PBEsol0 gives Sr₄SnSe₅ (No. 166) a bulk modulus B of 49 GPa. r2SCAN meta-GGA gives Sc2BaSnO6 (R3) (on the lattice of Sc2PbSnO6) a minimum optical phonon frequency ω_min at the Γ point (imaginary modes negative) of 113.9 1/cm, a mean high-frequency relative permittivity of 4.269, a directionally averaged long-wavelength refractive index of 2.066 and an extraordinary minus ordinary refractive index of -0.069. DFT (PBEsol) gives SrCu₂Al₃ (No. 191) (using the SrAg₂Al₃ cell parameters) an out-of-plane (c-axis) ρλ product of 14.66 10⁻¹⁶ Ω m². optPBE-vdW gives Te4Bi3AsSe2 (Cm) (remark: doubtful: the gap is so narrow that the bands may be inverted) an electron effective mass m* of 0.11 mₑ. SG4 gives Nb₂MoPt (No. 71) a V/N of 16.3 Å^3/atom. PET-MAD-S 1.6 (machine-learned potential) predicts that Mg2Cd3ZnSe6 (P-4m2) (remark: without LO-TO splitting) has a maximum zone-center phonon frequency (no LO-TO splitting) of 328 1/cm. PET-OMAD-S (machine-learned potential) predicts that ZnGa2GeN4 (Pmm2) has a V/N of 11.4 Å^3/atom. rVV10 predicts that Hf₂TiS₂Se₄ (No. 164) has a heat of formation of -1.29 eV/atom. r2SCAN meta-GGA gives Pb₂GeSi₉ (No. 156) a density of states within about 0.4 eV of the Fermi energy of 0.168 states/eV per atom. r2SCAN meta-GGA predicts that La₂SnSe (No. 166) has a density of states within about 0.2 eV of the Fermi energy of 0.342 states/eV per atom and an average vF of 3.463 10⁵ m/s. DFT (PBEsol) gives KGaGeBrCl₅ (No. 1) an elastic Debye temperature θD of 156.5 K. PET-MAD-S 1.6 (machine-learned potential) predicts that TiNbRu₆ (No. 123) has a c44 of 122.2 GPa, a Poisson's ratio (Hill) of 0.366, a polycrystalline longitudinal elastic wave velocity vl of 5.466 km/s, a polycrystalline shear wave velocity of 2.511 km/s and an elastic Debye temperature θD of 347.1 K. HISS+SOC predicts that HfCu₄Al (No. 216) has a minimum optical phonon frequency ω_min at the Γ point (imaginary modes negative) of 89.91 1/cm. r2SCAN meta-GGA gives Fr2Cs3NaH6 (Cm) (remark: without LO-TO splitting) a maximum zone-center phonon frequency (no LO-TO splitting) of 767 1/cm. DFT (PBEsol) predicts that Y₂PtAg (No. 225) (remark: without LO-TO splitting) has a maximum zone-center phonon frequency (no LO-TO splitting) of 170 1/cm. DFT (PBEsol) predicts that Sr5CaGeO8 (Immm) (remark: doubtful) has a mh* (harmonic average over directions) of 1.203 mₑ. HSE06 hybrid DFT predicts that CsLuRuH₆ (No. 216) has a calculated band-gap energy of 3.13 eV. DFT (PBEsol) predicts that In₄Sn₃GeBi₄ (No. 8) has a theoretical density of 8.822 g/cm3, an average nearest-neighbor distance ⟨dNN⟩ of 3.168 angstrom, an a of 10.06 angstrom, a b of 10.20 angstrom, a c-axis lattice parameter of 6.819 angstrom and a cell angle beta (conventional cell) of 112.0 °. DFT (PBEsol) gives Pd₃PtAg₂S₆ (No. 164) a heat of formation of -0.32 eV/atom. DFT (PBEsol) gives MoRh5 (P-62m) a V/N of 13.7 Å^3/atom. PBE0-1/3 predicts that Cs₂InAs (No. 38) has a calculated lowest direct bandgap of 1.685 eV. SG4 predicts that ZrRuRhZn (No. 47) has a density of states within about 0.2 eV of the Fermi energy of 0.592 states/eV per atom and an average vF of 3.812 10⁵ m/s. rev-vdW-DF2 gives HgSn2Se2Te (P3m1) (on the lattice of PbSn2Se2Te) a density of states within about 0.2 eV of the Fermi energy of 0.170 states/eV per atom. HSE06 hybrid DFT gives CuGa3Sb2Se2 (P-4m2) a calculated band-gap energy of 0.34 eV. DFT (PBEsol) predicts that Hf₂TiMnAl₃ (No. 183) has a V/N of 16.3 Å^3/atom. HSE06 hybrid DFT gives Cu₂SnS₃ (dicopper tin trisulfide) (No. 9) (+1% [001] uniaxial strain, lateral dimensions fixed) a calculated band-gap energy of 0.53 eV. r2SCAN+SOC gives LiBa₂TiO₆ (No. 225) (using the LiBa₂RuO₆ cell parameters) a net magnetic moment μ of 0.30 μ_B/atom. optPBE-vdW predicts that TiZr₃Mo₂C₃ (No. 156) has a heat of formation of -0.47 eV/atom. DFT (PBEsol) predicts that In₄P₃As (No. 156) has a minimum optical phonon frequency ω_min at the Γ point (imaginary modes negative) of 39.99 1/cm. rVV10 gives HfZrS₃Te (No. 8) ((100) in-plane biaxial strain of +0.75%) an energy difference ΔE with respect to the unstrained lattice of 1.017 meV atom⁻¹ and an average in-plane stress (tensile positive) of 0.891 GPa. HSE06 hybrid DFT predicts that Mg2Cd3Se5 (R-3m) (+5.4% shear strain between [1-100] and [11-20]) has a calculated lowest direct bandgap of 1.394 eV, an energy difference ΔE with respect to the unstrained lattice of 7.474 meV atom⁻¹ and a shear stress component of 2.012 GPa. MACE-MPA-0+D3(BJ) (machine-learned potential) gives CsLi2Sb (R-3m) a minimum optical phonon frequency ω_min at the Γ point (imaginary modes negative) of 35.50 1/cm.